Simulation summary

At the r2SCAN level, a Bi_{Mg} center in MgPbSe2 (R3m) (1 in 7) shows an a of 4.042 Å, a cell length c of 21.74 Å, an average distance from the dopant site to its 6 nearest neighbors of 2.914 Å and a ΔV_atom/V_atom of 2.711 %.